Calculated properties

r2SCAN meta-GGA run on CuSnSbS₄ (No. 74), evaluated at temperature T = 300 K finished: cubic forces at classical thermal displacements percent of harmonic = 20, four phonon percent of heat carrying phonons scattering = 11, tunnelling percent of conductivity = 14
r2SCAN meta-GGA run on CaAg2P4O12 (P4/nbm), at 300 K finished: cubic forces at classical thermal displacements percent of harmonic = 13, four phonon percent of heat carrying phonons scattering = 12, tunnelling percent of conductivity = 23
r²SCAN+U run on InV(PO₄)₂ (No. 12), evaluated at temperature T = 300 K finished: cubic forces at classical thermal displacements percent of harmonic = 13, four phonon percent of heat carrying phonons scattering = 5, tunnelling percent of conductivity = 3
r2SCAN meta-GGA run on Zn2Si2AsP3 (C2), at 600 K finished: cubic forces at classical thermal displacements percent of harmonic = 22, four phonon percent of heat carrying phonons scattering = 11, tunnelling percent of conductivity = 1
r2SCAN meta-GGA run on TaW (No. 227), evaluated at temperature T = 300 K finished: cubic forces at classical thermal displacements percent of harmonic = 8, four phonon percent of heat carrying phonons scattering = 10, tunnelling percent of conductivity = 0.00
r²SCAN+rVV10 run on Al₂SeS₂ (No. 12), evaluated at temperature T = 300 K finished: cubic forces at classical thermal displacements percent of harmonic = 17, four phonon percent of heat carrying phonons scattering = 17, tunnelling percent of conductivity = 4
r²SCAN+U run on CaMg₆NiO₈ (No. 123), evaluated at temperature T = 300 K finished: cubic forces at classical thermal displacements percent of harmonic = 13, four phonon percent of heat carrying phonons scattering = 7
r2SCAN meta-GGA run on MgInGaS₄ (No. 82), evaluated at temperature T = 300 K finished: cubic forces at classical thermal displacements percent of harmonic = 19, four phonon percent of heat carrying phonons scattering = 7, tunnelling percent of conductivity = 1
r²SCAN+rVV10 run on defect chalcopyrite mercury gallium selenide (No. 82), evaluated at temperature T = 300 K finished: cubic forces at classical thermal displacements percent of harmonic = 20, four phonon percent of heat carrying phonons scattering = 15, tunnelling percent of conductivity = 3
r2SCAN meta-GGA run on langasite-type SNGS, evaluated at temperature T = 600 K finished: cubic forces at classical thermal displacements percent of harmonic = 21, four phonon percent of heat carrying phonons scattering = 25, tunnelling percent of conductivity = 55
r2SCAN meta-GGA run on calcium ruthenium trioxide (CaRuO₃) (No. 62), evaluated at temperature T = 600 K finished: cubic forces at classical thermal displacements percent of harmonic = 24, four phonon percent of heat carrying phonons scattering = 14, tunnelling percent of conductivity = 15
r²SCAN+rVV10 run on Zn₃BeTe₄ (No. 121), evaluated at temperature T = 600 K finished: cubic forces at classical thermal displacements percent of harmonic = 29, four phonon percent of heat carrying phonons scattering = 24, tunnelling percent of conductivity = 2
r2SCAN meta-GGA run on Ba3Er2Cu2PtO10 (C2/m), at 600 K finished: cubic forces at classical thermal displacements percent of harmonic = 22, four phonon percent of heat carrying phonons scattering = 11, tunnelling percent of conductivity = 22
r²SCAN+rVV10 run on Sr₆Se₅S (No. 12), evaluated at temperature T = 300 K finished: cubic forces at classical thermal displacements percent of harmonic = 18, four phonon percent of heat carrying phonons scattering = 11
r2SCAN meta-GGA run on Sr2BiIn3O8 (R3m), at 300 K finished: cubic forces at classical thermal displacements percent of harmonic = 18, four phonon percent of heat carrying phonons scattering = 5, tunnelling percent of conductivity = 7
r2SCAN meta-GGA run on magnesium fluoride (MgF₂) (No. 141), evaluated at temperature T = 300 K finished: cubic forces at classical thermal displacements percent of harmonic = 17, four phonon percent of heat carrying phonons scattering = 9, tunnelling percent of conductivity = 3
r2SCAN meta-GGA run on ordered Cs₀.₂₅Na₀.₇₅Li₃GeO₄ (No. 87), evaluated at temperature T = 300 K finished: cubic forces at classical thermal displacements percent of harmonic = 18, four phonon percent of heat carrying phonons scattering = 29, tunnelling percent of conductivity = 44
r2SCAN meta-GGA run on Cu₂ZnO₄ (No. 227), evaluated at temperature T = 600 K finished: cubic forces at classical thermal displacements percent of harmonic = 25, four phonon percent of heat carrying phonons scattering = 10, tunnelling percent of conductivity = 3
r²SCAN+rVV10 run on BaSrAgBi (No. 216), evaluated at temperature T = 300 K finished: cubic forces at classical thermal displacements percent of harmonic = 24, four phonon percent of heat carrying phonons scattering = 15, tunnelling percent of conductivity = 10
r2SCAN meta-GGA run on tetragonal YOCl (P4/nmm), at 600 K finished: cubic forces at classical thermal displacements percent of harmonic = 18, four phonon percent of heat carrying phonons scattering = 19, tunnelling percent of conductivity = 10
r2SCAN meta-GGA run on IrSiTe (No. 14), evaluated at temperature T = 300 K finished: cubic forces at classical thermal displacements percent of harmonic = 12, four phonon percent of heat carrying phonons scattering = 3, tunnelling percent of conductivity = 0.00
r2SCAN meta-GGA run on magnesium metaphosphate (MgP₂O₆) (No. 15), evaluated at temperature T = 300 K finished: cubic forces at classical thermal displacements percent of harmonic = 13, four phonon percent of heat carrying phonons scattering = 25, tunnelling percent of conductivity = 24
r2SCAN meta-GGA run on PbTi3O7 (P21/m), at 300 K finished: cubic forces at classical thermal displacements percent of harmonic = 14, four phonon percent of heat carrying phonons scattering = 11, tunnelling percent of conductivity = 29
r2SCAN meta-GGA run on FeRh₂Se₄ (No. 12), evaluated at temperature T = 300 K finished: cubic forces at classical thermal displacements percent of harmonic = 19, four phonon percent of heat carrying phonons scattering = 9, tunnelling percent of conductivity = 6